## cubic strontium titanate (Pm-3m), Cd_{Ti}
HSE results
distance from the Cd atom to its nearest neighbour, O (charge +1): 2.10 Å
displacement of the Cd atom from the lattice site (charge +1): 0.11 Å
distance from the Cd atom to its nearest neighbour, O (charge 0): 2.12 Å
displacement of the Cd atom from the lattice site (charge 0): 0.12 Å
distance from the Cd atom to its nearest neighbour, O (charge -2): 2.14 Å
displacement of the Cd atom from the lattice site (charge -2): 0.00 Å